First-principles data

At the r2SCAN level, Mn5FeGeGa (Amm2, No. 38) (remark: doubtful: it includes the strain energy of another functional's geometry) shows a mixing energy relative to Mn6GeGa and Fe6GeGa in the Amm2 structure of 52.48 meV/atom.